Computed values

| crystal | symmetry | method | result |
|---|---|---|---|
| BeB2N2 | R-3m | r2SCAN | magnetic moment 0.0 μ_B/atom |
| Li$_{2}$Pt(OH)$_{6}$ | P312, no. 149 | r2SCAN+rVV10 | crystal density 4.50 g cm⁻³; formation energy ΔE$_{cp}$ relative to the most competing phases 78 meV atom⁻¹; cohesive energy E$_{c}$ 3.89 eV per atom |
| Lu$_{6}$MnPb$_{2}$ | P$\bar{6}$2m, no. 189 | r2SCAN | ΔH$_{f}$ -0.4 eV per atom |
| RbMgP | P4/nmm | PBE | ΔH$_{f}$ -0.6 eV per atom |